Computed values

At the rev-vdW-DF2 level, CCHO adsorbed on the Ru(0001) surface shows a smallest bond length between C of the adsorbate and Ru of the surface of 2.00 angstrom, a smallest bond length between O of the adsorbate and Ru of the surface of 2.08 angstrom, a d(C–C) in the adsorbate of 1.45 angstrom, a C–H bond distance in the adsorbate of 1.10 angstrom and a C–O bond distance in the adsorbate of 1.33 angstrom.